DFT results

tetragonal Al3NiW [I4mm, #107] by SevenNet-l3i5 (machine-learned potential) => V/N 14 Å³/atom